At the DFT-PBEsol level, the polar Pca2₁ phase of Hf0.5Zr0.5O2 with 6.25 cat.% Si (Hf15Zr15Si2O64 SQS supercell, one configuration, matched to the polar phase's (111) plane at 0% biaxial strain, own lowest-energy orientation) (remark: not checked against measurements) shows a minimum pseudocubic lattice parameter of 5.022 Å, a length of the middle pseudocubic axis of 5.031 Å and a longest pseudocubic lattice parameter of 5.268 Å.
At the hybrid DFT (HSE06) level, vacancy-compensated Sr-doped ZrO2 (monoclinic, P21/c) with 9.38% Sr on cation sites and 4.69% vacancies on O sites (stress-free, Zr29Sr3O61 SQS supercell, one configuration) (remark: not checked against measurements) shows a minimum pseudocubic lattice parameter of 5.200 Å, a length of the middle pseudocubic axis of 5.214 Å and a longest pseudocubic lattice parameter of 5.360 Å.
At the DFT (LDA) level, vacancy-compensated Mg-doped ZrO2 (monoclinic, P21/c) with 9.38% Mg on cation sites and 4.69% vacancies on O sites (stress-free, Zr29Mg3O61 SQS supercell, one configuration) (remark: not checked against measurements) shows a minimum pseudocubic lattice parameter of 5.100 Å, a length of the middle pseudocubic axis of 5.135 Å and a longest pseudocubic lattice parameter of 5.244 Å.
According to DFT (r2SCAN), antipolar orthorhombic (Pbca) HfO2 with Si on 6.25% of the cation sites, with the dopants filling adjacent cation planes in turn, normal to the polar phase's c axis (stress-free, Hf30Si2O64 cell) (remark: not checked against measurements) has a minimum pseudocubic lattice parameter of 5.003 Å, a length of the middle pseudocubic axis of 5.060 Å and a longest pseudocubic lattice parameter of 5.246 Å.
According to r²SCAN+rVV10, the non-polar orthorhombic Pbcn polymorph of HfO2 with 3.12 cat.% Sn and uncompensated vacancies on 3.12% of O sites (stress-free, Hf31SnO62 SQS supercell, one configuration) (remark: not checked against measurements) has a minimum pseudocubic lattice parameter of 4.908 Å, a length of the middle pseudocubic axis of 5.194 Å and a longest pseudocubic lattice parameter of 5.697 Å.
At the DFT (LDA) level, charge-compensated Zn-doped tetragonal HfO2 (P42/nmc) with Zn on 9.38% of cation sites and vacancies on 4.69% of O sites (stress-free, Hf29Zn3O61 SQS supercell, one configuration) (remark: not checked against measurements; the tetragonal cell is distorted, and is tetragonal only on average) shows a minimum pseudocubic lattice parameter of 5.016 Å, a length of the middle pseudocubic axis of 5.030 Å and a longest pseudocubic lattice parameter of 5.047 Å.
According to DFT (LDA), antipolar Pbca-HfO2 with 6.25% of the host cations replaced by ytterbium and 1.56% of the oxygen sites left vacant to compensate (stress-free, Hf30Yb2O63 SQS supercell, one configuration) (remark: not checked against measurements) has a minimum pseudocubic lattice parameter of 4.961 Å, a length of the middle pseudocubic axis of 5.026 Å and a longest pseudocubic lattice parameter of 5.185 Å.
According to r²SCAN+rVV10, Ce-doped monoclinic (P21/c) ZrO2 with 12.5% of the cation sites substituted, the dopants filling adjacent cation planes in turn, normal to the polar phase's c axis (supercell of Zr28Ce4O64, σij = 0 for all components) has a minimum pseudocubic lattice parameter of 5.173 Å, a length of the middle pseudocubic axis of 5.283 Å and a longest pseudocubic lattice parameter of 5.326 Å.
At the DFT (LDA) level, antipolar Pbca-HfO2 with 3.12% of the host cations replaced by silicon (stress-free, Hf31SiO64 SQS supercell, one configuration) (remark: not checked against measurements) shows a minimum pseudocubic lattice parameter of 4.938 Å, a length of the middle pseudocubic axis of 4.998 Å and a longest pseudocubic lattice parameter of 5.160 Å.
According to hybrid DFT (HSE06), monoclinic (P21/c) ZrO2 with Cd on 9.38% of the cation sites and compensating vacancies on 4.69% of the O sites (stress-free, one quasi-random Zr29Cd3O61 cell) (remark: not checked against measurements) has a minimum pseudocubic lattice parameter of 5.175 Å, a length of the middle pseudocubic axis of 5.180 Å and a longest pseudocubic lattice parameter of 5.327 Å.
At the DFT-PBEsol level, centrosymmetric orthorhombic (Pbcn) HfO2 with Lu dopants on 12.5% and Nb dopants on 12.5% of the metal sites (stress-free, Hf24Lu4Nb4O64 SQS supercell, one configuration) (remark: not checked against measurements) shows a minimum pseudocubic lattice parameter of 4.912 Å, a length of the middle pseudocubic axis of 5.205 Å and a longest pseudocubic lattice parameter of 5.726 Å.
According to DFT (LDA), charge-compensated Ni-doped tetragonal Hf0.5Zr0.5O2 (P42/nmc) with Ni on 6.25% of cation sites and vacancies on 3.12% of O sites (stress-free, Hf15Zr15Ni2O62 SQS supercell, one configuration) (remark: not checked against measurements) has a minimum pseudocubic lattice parameter of 5.008 Å, a length of the middle pseudocubic axis of 5.018 Å and a longest pseudocubic lattice parameter of 5.083 Å.
According to DFT (r2SCAN), ZrO2 with the monoclinic P21/c structure and 6.25% cationic substitution by Ce (Zr30Ce2O64 SQS supercell, one configuration, matched to the polar phase's (001) plane at +2% biaxial strain, own lowest-energy orientation) (remark: not checked against measurements) has a minimum pseudocubic lattice parameter of 5.193 Å, a length of the middle pseudocubic axis of 5.200 Å and a longest pseudocubic lattice parameter of 5.411 Å.
At the DFT-PBEsol level, tetragonal (P42/nmc) ZrO2 with Pr on 6.25% of the cation sites and compensating vacancies on 1.56% of the O sites (stress-free, one quasi-random Zr30Pr2O63 cell) (remark: not checked against measurements) shows a minimum pseudocubic lattice parameter of 5.101 Å, a length of the middle pseudocubic axis of 5.104 Å and a longest pseudocubic lattice parameter of 5.192 Å.
According to DFT (r2SCAN), Ta,N-codoped monoclinic HfO2 (P21/c) with Ta on 3.12% of cation sites and N on 1.56% of anion sites (stress-free, Hf31TaO63N SQS supercell, one configuration) (remark: not checked against measurements) has a minimum pseudocubic lattice parameter of 5.110 Å, a length of the middle pseudocubic axis of 5.175 Å and a longest pseudocubic lattice parameter of 5.296 Å.
At the r²SCAN+rVV10 level, vacancy-compensated Ga-doped ZrO2 (monoclinic, P21/c) with 6.25% Ga on cation sites and 1.56% vacancies on O sites (Zr30Ga2O63 SQS supercell, one configuration, matched to the polar phase's (111) plane at +2% biaxial strain, own lowest-energy orientation) (remark: not checked against measurements) shows a minimum pseudocubic lattice parameter of 4.973 Å, a length of the middle pseudocubic axis of 5.137 Å and a longest pseudocubic lattice parameter of 5.305 Å.
At the DFT (LDA) level, monoclinic (P21/c) HfO2 with Y on 12.5% of the cation sites and compensating vacancies on 3.12% of the O sites (stress-free, one quasi-random Hf28Y4O62 cell) shows a minimum pseudocubic lattice parameter of 5.100 Å, a length of the middle pseudocubic axis of 5.154 Å and a longest pseudocubic lattice parameter of 5.249 Å.
At the DFT (LDA) level, Hf0.5Zr0.5O2 with the monoclinic P21/c structure and 9.38% cationic substitution by Si (stress-free, Zr15Hf14Si3O64 SQS supercell, one configuration) (remark: not checked against measurements; the monoclinic phase is strongly distorted) shows a minimum pseudocubic lattice parameter of 5.039 Å, a length of the middle pseudocubic axis of 5.046 Å and a longest pseudocubic lattice parameter of 5.287 Å.
At the DFT (LDA) level, m-Hf0.5Zr0.5O2 (space group P21/c) with substitutional La at 6.25% and Ti at 3.12% of cation sites plus charge-compensating vacancies at 1.56% of O sites (stress-free, Zr15Hf14La2TiO63 SQS supercell, one configuration) (remark: not checked against measurements) shows a minimum pseudocubic lattice parameter of 5.115 Å, a length of the middle pseudocubic axis of 5.181 Å and a longest pseudocubic lattice parameter of 5.235 Å.
According to DFT (r2SCAN), polar orthorhombic (Pca21) Hf0.5Zr0.5O2 with Ge on 6.25% of the cation sites (clamped to the polar phase's (001) plane at -3% biaxial strain, in its own lowest orientation, one quasi-random Hf15Zr15Ge2O64 cell) (remark: not checked against measurements) has a minimum pseudocubic lattice parameter of 4.878 Å, a length of the middle pseudocubic axis of 5.143 Å and a longest pseudocubic lattice parameter of 5.351 Å.
At the r²SCAN+rVV10 level, antipolar Pbca-ZrO2 with 6.25% of the host cations replaced by silicon (Zr30Si2O64 SQS supercell, one configuration, matched to the polar phase's (001) plane at -1% biaxial strain, own lowest-energy orientation) (remark: not checked against measurements) shows a minimum pseudocubic lattice parameter of 4.998 Å, a length of the middle pseudocubic axis of 5.073 Å and a longest pseudocubic lattice parameter of 5.253 Å.
At the r²SCAN+rVV10 level, tetragonal (P42/nmc) Hf0.5Zr0.5O2 with Sc on 3.12% of the cation sites and P on 3.12% of the cation sites (stress-free, one quasi-random Hf15Zr15ScPO64 cell) (remark: not checked against measurements) shows a minimum pseudocubic lattice parameter of 5.061 Å, a length of the middle pseudocubic axis of 5.062 Å and a longest pseudocubic lattice parameter of 5.178 Å.
According to DFT (r2SCAN), antipolar Pbca-Hf0.5Zr0.5O2 with 12.5% of the host cations replaced by samarium and 3.12% of the oxygen sites left vacant to compensate (stress-free, Hf14Zr14Sm4O62 SQS supercell, one configuration) (remark: not checked against measurements) has a minimum pseudocubic lattice parameter of 5.093 Å, a length of the middle pseudocubic axis of 5.156 Å and a longest pseudocubic lattice parameter of 5.286 Å.
According to r²SCAN+rVV10, a monoclinic (P21/c) ZrO2 supercell with 12.5 La atoms per 100 cation sites and 3.12 compensating vacancies per 100 O sites, with the dopants filling consecutive cation planes stacked along [001] of the polar phase (supercell of Zr28La4O62, σij = 0 for all components) (remark: not checked against measurements) has a minimum pseudocubic lattice parameter of 5.182 Å, a length of the middle pseudocubic axis of 5.272 Å and a longest pseudocubic lattice parameter of 5.344 Å.